MgO (Fm-3m), interstitial Ni, neutral by PBEsol (remark: rough, as an atom is too loosely held to be harmonic) → stretching force constant between nickel and each of its 2 nearest oxygen atoms 17.5 eV/Å², stretching force constant between nickel and each of its 2 nearest magnesium atoms 13.9 eV/Å², Ni–Mg bond-stretching force constant k (3rd closest Mg atom) 4.4 eV/Å²